Crystal	Theory	Remark	Reaction energy for separately adsorbed reactants and products [eV]
PF_ads → F_ads + P_ads on Ni/Si-terminated NiSi(010), indices referred to axes b < a < c	rev-vdW-DF2	not checked against measurements	-1.35